With r2SCAN meta-GGA, we obtain for the (10-10) surface of Zr3In in P63/mmc (10.8 Å film) a work function of 3.32 eV.

Calculations on a (0 1 0) slab of orthorhombic Br3 Cl1 Pd1 Tl2 in Amm2, no. 38 (10.1 Å slab) with mBEEF yield an electron affinity of 4.02 eV.